an a-Hf0.8Sr0.2O1.54N0.17/GaN stack was studied in r²SCAN with hybrid band edges (remark: a learned potential made the glass), where its barrier height for holes going from GaN to Hf0.8Sr0.2O1.54N0.17 equals 0.24 eV.
Within r²SCAN, amorphous Hf0.7La0.3O1.35N0.34 on GaN (remark: a learned potential made the glass) is found to have a dielectric layer mass density of 8.175 g/cm³ and an ion-clamped dielectric constant of the insulator of 4.651.
Within r²SCAN+rVV10, Pb(001) on Ti-ended Ti2AlC(0001) (211 MAX structure) is found to have a reversible work per unit area to separate the interface into two free surfaces of 2.58 J m⁻², an effective work of adhesion min(W_sep, 2γ_metal) of 0.93 J m⁻², an angle of contact of 0 ° and a metal–substrate distance of 2.37 Å.
a film of Au (111) on β-gallia-type Al2O3 (100) was studied in r²SCAN+rVV10 with HSE06 band edges, where its n-type Schottky barrier equals 3.64 eV. Experimentally, Au on Al2O3 (amorphous) has a Schottky barrier for electrons of 4.1 eV (ALD film on (100) Si, not crystallized, internal photoemission).
Within r²SCAN+rVV10, GeBi2Te4/HfSe2 bilayer is found to have an interlayer binding energy per unit area of 14.08 meV/Å², a d_int of 3.515 Å and a potential step due to the interface dipole of -0.114 eV.
Within HSE, the zinc-blende ZnTe (110)/tetragonal AlInAs2 (100) [zincblende (110)] heterointerface, lattice match 3 (remark: this method missed its lab check) is found to have a barrier height for holes going from ZnTe to AlInAs2 of -0.06 eV and a barrier height for electrons going from AlInAs2 to ZnTe of 0.57 eV.
a film of Ni (111) on Ca-terminated CaSnO3 (010) was studied in r²SCAN+rVV10 with HSE06 band edges, where its n-type Schottky barrier equals 0.72 eV.
Within r²SCAN, Tl_Ge or Tl_Si at the Ge/Si(001) interface (at a coverage of 0.84 × 10¹⁴ atoms cm⁻²) is found to have an energy change on moving the impurity from bulk silicon to the interface of -0.36 eV and an energy change on moving the impurity from bulk germanium to the interface of 0.10 eV.
Within r²SCAN, SiO2(amorphous)/HfO2(largely crystalline) with a layer of 50% B–50% Sc mixed oxide containing 10.9×10¹⁴ cations/cm² (remark: a learned potential made the glass; this method failed its lab check) is found to have a threshold voltage shift of -0.246 V, a Δt (thickness added to the stack) of 3.192 Å and a relative energy per cation (crystalline oxide = 0) of 0.123 eV.
the c-BN (001)/Pd interface was studied in r²SCAN with HSE06 band edges (remark: this method failed its lab check), where its n-type Schottky barrier equals 3.44 eV and its p-type Schottky barrier equals 2.34 eV.
Within r²SCAN+rVV10, cubic GaSb (110)/c-BN (110) is found to have a work per unit area to separate the interface into two free surfaces of 0.33 J m⁻², a shortest interfacial contact distance of 2.61 Å and an interface dipole potential step ΔV of -1.06 eV.
a hexagonal Zr (10-11) contact to orthorhombic InS (101) was studied in r²SCAN+rVV10 with HSE06 band edges (remark: this method failed a lab check: a barrier's change between two metals on one substrate), where its n-type Schottky barrier equals 0.61 eV and its p-type Schottky barrier equals 1.28 eV.
the Si (110)/MoSi2 interface, with interfacial Li was studied in r²SCAN with HSE06 band edges (remark: this method failed its lab check), where its n-type Schottky barrier equals 0.44 eV and its p-type Schottky barrier equals 0.67 eV.
Within r²SCAN+rVV10, trigonal SnSe2 (0001)/tetragonal Cu2ZnGeSe4 (101) is found to have a work per unit area to separate the interface into two free surfaces of 0.27 J m⁻², a shortest interfacial contact distance of 2.35 Å and an interface dipole potential step ΔV of 0.18 eV.
Within r²SCAN+rVV10, cubic ZrN (100)/rhombohedral YOF (0001) (remark: this method failed a lab check: work of separation) is found to have a work per unit area to separate the interface into two free surfaces of 0.90 J m⁻².
Pnma LaYO3(100) on P63/mmc WSe2(0001) was studied in r²SCAN+rVV10, where its work per unit area to separate the interface into two free surfaces equals 0.45 J m⁻², its shortest interfacial contact distance equals 3.03 Å and its interface dipole potential step ΔV equals 0.00 eV.